{"compound": "cubic antiperovskite Mg3PN(110)", "method": "r2SCAN", "remark": "may be polar", "surface energy per unit area [J/m²]": 2.38}
{"compound": "tetragonal TiAl3(001) grown on TiSi2(010) (Cmcm), lattice match 2", "method": "r2SCAN+rVV10", "work of separation W_sep [J/m²]": 3.49, "shortest distance across the interface [Å]": 2.48, "Φ(TiAl3) − Φ(TiSi2) [eV]": -0.901}
{"compound": "tetragonal Ba2Nb5O9(001) grown on cubic SrS(100)", "method": "r2SCAN+rVV10", "remark": "this method failed a lab check: work of separation", "work of separation W_sep [J/m²]": 1.90}
{"compound": "SiO2", "space_group": "No. 33", "system": "partner: Ag(001)", "method": "r2SCAN+rVV10", "DFT (r2SCAN+rVV10) work of adhesion to the silver (001) surface [J/m²]": 1.58, "wetting ratio with the silver (001) surface calculated using r2SCAN with the rVV10 van der Waals correction": 0.62, "Ag(001) interface energy σ_int from r2SCAN+rVV10 [J/m²]": 2.04}
{"compound": "hexagonal Hf(10-11) grown on tetragonal Hf5Te4(110)", "method": "r2SCAN+rVV10", "work of separation W_sep [J/m²]": 2.07, "shortest distance across the interface [Å]": 2.75, "Φ(Hf) − Φ(Hf5Te4) [eV]": 0.658}
{"compound": "Ru3Al/amorphous HfO2 gate stack", "method": "r2SCAN with HSE06 band edges", "remark": "a learned potential made the glass; doubtful", "Schottky barrier height for holes [eV]": 3.65}
{"compound": "cubic NaI(110) grown on tetragonal HgCdTe2(100) [zincblende (110)], lattice match 4", "method": "r2SCAN+rVV10", "work of separation W_sep [J/m²]": 0.496, "shortest distance across the interface [Å]": 2.99, "interface dipole potential step ΔV [eV]": -0.606}
{"compound": "CoAl(110) on top of Mo2C(101)", "method": "r2SCAN+rVV10", "work of separation W_sep [J/m²]": 3.67, "min(W_sep, 2γ_metal) [J/m²]": 3.67, "equilibrium wetting angle θ_eq [deg]": 68.2, "separation between the metal and substrate slabs [Å]": 1.81}
{"compound": "rhombohedral CdCN2(01-12) covered by TaN(10-11) (P-62m)", "method": "r2SCAN+rVV10 with HSE06 band edges", "remark": "this method failed a lab check: a barrier's change between two metals on one substrate", "Schottky barrier height for electrons [eV]": 1.78, "Schottky barrier height for holes [eV]": 1.81}
{"compound": "cubic Fe4N(110) grown on tetragonal CdZnTe2(100) [zincblende (110)]", "method": "r2SCAN+rVV10", "shortest distance across the interface [Å]": 2.59, "interface dipole potential step ΔV [eV]": -0.413}
{"compound": "monoclinic Ni3Sn4(001) grown on orthorhombic NiSi(111)", "method": "r2SCAN+rVV10", "work of separation W_sep [J/m²]": 2.83, "shortest distance across the interface [Å]": 2.25, "Φ(Ni3Sn4) − Φ(NiSi) [eV]": -0.100}
{"compound": "cubic MgO(100) grown on tetragonal Sr4P2O(001)", "method": "r2SCAN+rVV10", "work of separation W_sep [J/m²]": 0.590, "shortest distance across the interface [Å]": 2.60, "interface dipole potential step ΔV [eV]": -0.169}
{"compound": "cubic LaMg3(100) grown on cubic CaO(100), lattice match 2", "method": "r2SCAN+rVV10", "shortest distance across the interface [Å]": 2.08, "interface dipole potential step ΔV [eV]": 2.12}
{"compound": "cubic Cu(111) grown on hexagonal WC(10-10), lattice match 4", "method": "r2SCAN+rVV10", "work of separation W_sep [J/m²]": 3.68, "shortest distance across the interface [Å]": 1.93, "Φ(Cu) − Φ(WC) [eV]": -0.586}
{"compound": "cubic ZnS(110) on top of cubic LaAlO3(110)", "method": "r2SCAN+rVV10 with HSE06 band edges", "valence band step from LaAlO3 to ZnS [eV]": 2.07, "conduction band step from LaAlO3 to ZnS [eV]": 0.605}
{"compound": "hexagonal GaS(0001) on top of rhombohedral CrCl3(0001)", "method": "r2SCAN+rVV10 with HSE06 band edges", "valence band step from CrCl3 to GaS [eV]": 2.37, "conduction band step from CrCl3 to GaS [eV]": 0.739}
{"compound": "Y2CTe", "space_group": "No. 194", "method": "r2SCAN+rVV10", "net magnetization [Bohr magnetons per atom]": 0.00}
{"compound": "hexagonal BN(0001) on top of rhombohedral SbI3(0001)", "method": "r2SCAN+rVV10 with HSE06 band edges", "valence band step from SbI3 to BN [eV]": -0.386, "conduction band step from SbI3 to BN [eV]": 2.94}
{"compound": "Fm-3m CaS(100) on I4/mmm Sr3Ti2O7(001)", "method": "r2SCAN+rVV10", "work of separation W_sep [J/m²]": 1.41, "shortest distance across the interface [Å]": 2.45, "interface dipole potential step ΔV [eV]": 2.05}
{"compound": "F-43m ZnSe(110) on Fm-3m Ba2MgWO6(100), fit 3", "method": "r2SCAN+rVV10 with HSE06 band edges", "valence band step from Ba2MgWO6 to ZnSe [eV]": 0.893, "conduction band step from Ba2MgWO6 to ZnSe [eV]": -1.05}
{"compound": "tetragonal TiSb2(101) grown on tetragonal ScVO4(101)", "method": "r2SCAN+rVV10", "shortest distance across the interface [Å]": 1.98, "interface dipole potential step ΔV [eV]": 0.622}
{"compound": "P63mc GaN(11-20) on I-42d CaGeN2(001)", "method": "r2SCAN+rVV10", "work of separation W_sep [J/m²]": 3.18, "shortest distance across the interface [Å]": 1.89, "interface dipole potential step ΔV [eV]": 1.98}
{"compound": "cubic BN(110) grown on tetragonal WO3(001)", "method": "r2SCAN+rVV10", "work of separation W_sep [J/m²]": 0.522, "shortest distance across the interface [Å]": 1.58, "interface dipole potential step ΔV [eV]": 0.584}
{"compound": "cubic NaCl(100) grown on cubic Li2O(111)", "method": "r2SCAN+rVV10", "work of separation W_sep [J/m²]": 0.230, "shortest distance across the interface [Å]": 2.75, "interface dipole potential step ΔV [eV]": 0.238}
{"compound": "hexagonal Mg(0001) grown on hexagonal Pt2B(10-10)", "method": "r2SCAN+rVV10", "work of separation W_sep [J/m²]": 3.14, "shortest distance across the interface [Å]": 2.52, "Φ(Mg) − Φ(Pt2B) [eV]": -1.42}
{"compound": "cubic MgO(100) grown on orthorhombic Al4CO4(010)", "method": "r2SCAN+rVV10", "work of separation W_sep [J/m²]": 0.718, "shortest distance across the interface [Å]": 1.89, "interface dipole potential step ΔV [eV]": -1.44}
{"compound": "cubic Cu(111) grown on trigonal MgBr2(0001)", "method": "r2SCAN+rVV10", "shortest distance across the interface [Å]": 3.16, "interface dipole potential step ΔV [eV]": 0.853}
{"compound": "monoclinic Lu2WO6(001) covered by hexagonal Cr2AlC(0001)", "method": "r2SCAN+rVV10 with HSE06 band edges", "remark": "this method failed a lab check: a barrier's change between two metals on one substrate", "Schottky barrier height for electrons [eV]": 0.761, "Schottky barrier height for holes [eV]": 3.98}
{"compound": "hexagonal HfB2(11-20) grown on hexagonal AlN(11-20), lattice match 3", "method": "r2SCAN+rVV10", "remark": "this method failed a lab check: work of separation", "work of separation W_sep [J/m²]": 2.36}
{"compound": "orthorhombic TlAgTe(001) on top of rhombohedral Ga2O3(0001)", "method": "r2SCAN+rVV10 with HSE06 band edges", "valence band step from Ga2O3 to TlAgTe [eV]": 2.53, "conduction band step from Ga2O3 to TlAgTe [eV]": -1.23}
{"compound": "P-4m2 AlInP2(100) [zincblende (110)] on P-3m1 La2O3(0001)", "method": "r2SCAN+rVV10", "work of separation W_sep [J/m²]": 1.52, "shortest distance across the interface [Å]": 1.75, "interface dipole potential step ΔV [eV]": 1.80}
{"compound": "ZrWNi6", "space_group": "No. 187", "method": "r2SCAN", "shear modulus G [GPa]": 95, "Young modulus [GPa]": 250}